When S4Se5 (space group P1) is calculated with MACE-MPA-0+D3(BJ) (machine-learned potential) (remark: doubtful: it relaxed to a cell whose proportions differ from the given one's by over 8%), the E_form is 0.0 eV atom⁻¹.
We ran DFT (PBEsol) on B4CrV (space group Immm) and found that its E_form is -0.6 eV atom⁻¹.
When BP (F-43m) is measured, the formation enthalpy is -27.6 kcal/mol (cubic, 298 K). We ran PET-MAD-S 1.6 (machine-learned potential) on zincblende BP and found that its E_form is -0.5 eV atom⁻¹.
When a 2D sheet of ordered W0.5Mo0.5O3 (space group Pmn21) (1-layer) is calculated with DFT-LDA (remark: doubtful: it includes the strain energy of another functional's geometry), the E_form is -2.3 eV atom⁻¹.
When HfN3Ti2 (space group P-3m1) is calculated with WC (remark: doubtful: it includes the strain energy of another functional's geometry), the E_form is -1.9 eV atom⁻¹.
We ran DFT (PBEsol) on MgZn3Cl8 (space group P1) and found that its E_form is -1.3 eV atom⁻¹.
When As4B5GaSb2 (space group Cm) is calculated with DFT (PBE), the E_form is 0.2 eV atom⁻¹.
We ran r2SCAN+rVV10 on Ru2TaTi (space group Fm-3m) (remark: doubtful: it includes the strain energy of another functional's geometry) and found that its E_form is -0.6 eV atom⁻¹.
When C2GeSi4Sn (space group I-4) is calculated with DFT (PBE) (remark: doubtful: it includes the strain energy of another functional's geometry), the E_form is 0.3 eV atom⁻¹.
When AlInO3 (space group C2/m) is calculated with DFT (PBEsol), the E_form is -2.4 eV atom⁻¹.
When NbP (space group I41md) is calculated with PW91 (remark: doubtful: it includes the strain energy of another functional's geometry), the E_form is -1.0 eV atom⁻¹.
Measurements on O2Si (P42/mnm) find a formation enthalpy of -874.4 kJ/mol (stishovite, 298 K). We ran DFT (PBEsol) on rutile-type O2Si and found that its E_form is -2.8 eV atom⁻¹.
We ran PET-OMat-S (machine-learned potential) on NiCuSe2S2 (space group P2/m) and found that its E_form is -0.2 eV atom⁻¹.
When Hf2NiPtGe2 (space group P-4m2) is calculated with DFT (r2SCAN), the E_form is -0.9 eV atom⁻¹.
When Ge2NiRu (space group P21/m) is calculated with DFT (PBE) (remark: doubtful: it includes the strain energy of another functional's geometry), the E_form is -0.2 eV atom⁻¹.
We ran SevenNet-0 (machine-learned potential) on a sheet of LaLuTe6 and found that its E_form is -1.0 eV atom⁻¹.